Ta8AlP3 (P422)
functional: SevenNet-l3i5 (machine-learned potential)
wavenumber of the lowest-lying optical phonon at the Brillouin zone centre (negative if imaginary): 58.32 cm^-1

ZnS (zinc sulfide) (P4_2/mnm)
functional: DFT-PBEsol
E_f: -0.8 eV per atom
lab value: ZnS (phase not stated): formation enthalpy -206 kJ/mol (298 K)

AgIr2La2 (Cmmm)
functional: MACE-MPA-0 (machine-learned potential)
volume per atom: 24 Å3/atom

MoTaNb2W4 (C2/m)
functional: DFT-PBEsol
E_f: -0.1 eV per atom

MgScAg2 (P4/mmm)
functional: DFT-PBEsol
calculated energy band gap: 0.0 eV

K2HgSiSSe3 (Cm)
functional: DFT-r2SCAN
volume per atom: 29 Å3/atom

MoReS2Te2 (Cm), +1.2% shear strain between [001] and [010]
functional: DFT-r2SCAN
calculated energy band gap: 0.0 eV

B4P3Bi (I-42m)
functional: DFT-r2SCAN
density ρ: 5.353 g/cm^3
mean nearest-neighbor separation: 2.011 Å
cell parameter a: 4.756 Å
cell parameter along the c axis: 9.467 Å
average B-site bond length (4 nearest neighbors): 2.065 Å